Calculated properties

compound & space group & case & functional & result \\
\hline
GeSiN2O & P21 & +1% biaxial strain in the (100) plane & GGA-PBE & strain perpendicular to the (100) plane -0.569 % \\
double perovskite Ba2ZnOsO6 & - & - & GGA-PBEsol & calculated band gap Eg 0.00 eV \\